Simulation summary

- Ga3AlP3As (Pm), neutral Ga-on-P antisite (next to 2 Al and 2 Ga), 32-atom cell, from the pure elements: r2SCAN ΔEf 3.42 eV
- BaCrP2O7 (P-1), neutral V_O (site 3 of 7), 44-atom cell, from the pure elements: PBEsol ΔEf 4.06 eV
- SrCuTeO6 (P312), neutral Li_i, 27-atom cell, from the pure elements: SevenNet-0 (machine-learned potential) ΔEf -3.58 eV
- CaLaBi6 (P4/mmm), neutral V_Bi (next to 8 Bi, 2 Ca and 2 La), 32-atom cell, from the pure elements: HSE06 (remark: doubtful: it includes the strain energy of another functional's geometry) ΔEf 0.43 eV
- Hf2ZrNi4Si4 (C2/m), neutral V_Ni, 33-atom cell, from the pure elements: r2SCAN ΔEf 2.14 eV
- In8P5Sb3 (Pm), neutral Sb_In (site 6 of 8), 32-atom cell, from the pure elements: PBEsol ΔEf 1.49 eV
- Ba6PdAg5 (C2/m), neutral V_Ag (next to 4 Ag, 8 Ba and 2 Pd), 36-atom cell, from the pure elements: HSE06 (remark: doubtful: it includes the strain energy of another functional's geometry) ΔEf 0.40 eV
- WSeTe (Pmmn), neutral V_Se, 24-atom cell, from the pure elements: HSE06 (remark: doubtful: it includes the strain energy of another functional's geometry) ΔEf 3.31 eV
- Sn3Si5 (P3m1), neutral Si vacancy (site 4 of 5), 32-atom cell, Sn-rich: LDA (remark: doubtful: it includes the strain energy of another functional's geometry) ΔEf 0.49 eV
- ZnIn2SSe3 (P1), neutral Se_S, 35-atom cell, from the pure elements: r2SCAN+rVV10 ΔEf 0.23 eV
- LiSr2AgO4 (P4/mmm), neutral V_O, 32-atom cell, from the pure elements: LDA (remark: doubtful: it includes the strain energy of another functional's geometry) ΔEf 2.60 eV
- Li2InGaSe4 (I-4), neutral V_In, 40-atom cell, from the pure elements: WC (remark: doubtful: it includes the strain energy of another functional's geometry) ΔEf 4.55 eV
- Na3InP2O8 (C2/m), neutral V_Na (6-fold site), 42-atom cell, from the pure elements: r2SCAN ΔEf 5.21 eV
- ZrCuAl2 (C2/m), neutral V_Zr (20-fold site), 36-atom cell, from the pure elements: HSE06 (remark: doubtful: it includes the strain energy of another functional's geometry) ΔEf 3.21 eV
- calcite-type ferric borate, neutral B_Fe, 40-atom cell, from the pure elements: r2SCAN+rVV10 (remark: doubtful: it includes the strain energy of another functional's geometry) ΔEf 0.75 eV
- Zn6S4SeTe (Cm), neutral Zn vacancy (site 2 of 6), 36-atom cell, from the pure elements: LDA (remark: doubtful: it includes the strain energy of another functional's geometry) ΔEf 2.64 eV